First-principles data

a free-standing (001) film of 5 cation layers cut from antipolar orthorhombic (Pbca) ZrO2, indexed on a 10.1 × 5.3 × 5.1 Å cell, bare by r2SCAN+rVV10 (remark: the same calculation in HSE06 missed its lab check; the k-mesh can miss a band edge) => ionisation energy (from the bulk band edge, mean of both faces) 7.25 eV
a free-standing (112) film of 8 cation layers cut from tetragonal (P42/nmc) HfO2, indexed on a 3.6 × 3.6 × 5.2 Å cell, with 1 HCl taken up on each face per 36 Å² cell by one-shot HSE06 on r2SCAN+rVV10 orbitals and geometries (remark: not checked against measurements; it may have no barrier to the lower form; sensitive to the arrangement of H; only metastable; the k-mesh can miss a band edge) => ionisation energy (mean of both faces) 9.07 eV, electron affinity (mean of both faces) 3.10 eV, theoretical band gap (counting any surface states) 5.96 eV
slab model of the orthorhombic Pca21 Hf0.5Zr0.5O2 (001) surface (free-standing, 6 cation layers), polar axis c, Hf and Zr in alternate planes, at -1.5% biaxial strain, with 1 × (OH⁻ added on the positive face and H⁺ added on the negative face) per 26 Å² cell by one-shot HSE06 on r2SCAN+rVV10 orbitals and geometries (remark: not checked against measurements; sensitive to the arrangement of H; the k-mesh can miss a band edge) => ionisation energy (polarization's positive face) 7.05 eV, ionisation energy (polarization's negative face) 7.49 eV, electron affinity (polarization's positive face) 2.26 eV, electron affinity (polarization's negative face) 2.70 eV, theoretical band gap (counting any surface states) 4.78 eV